Computed values

| crystal | space group | case | functional | remark | CTL (0/-1) referenced to the valence band edge, cell volume changed hydrostatically by -1.5% [eV] | CTL (0/-1) referenced to the valence band edge, cell volume changed hydrostatically by +1.5% [eV] | E$_{v}$-referenced 0/-1 charge-state transition energy at -2% biaxial strain in the (001) plane, most favourable orientation [eV] | E$_{v}$-referenced 0/-1 charge-state transition energy at +2% biaxial strain in the (001) plane, most favourable orientation [eV] | defect level E(0/-1) − E$_{v}$ in the most stable orientation, uniaxially stressed along [110] to -1% strain [eV] | defect level E(0/-1) − E$_{v}$ in the most stable orientation, uniaxially stressed along [110] to +1% strain [eV] |
|---|---|---|---|---|---|---|---|---|---|---|
| 3C-SiC | F-43m | Ag on Si's site, in its lowest form at each charge | HSE06 | the spin is unsure; not checked against measurements | 1.627 | 1.604 | 1.429 | 1.376 | 1.524 | 1.517 |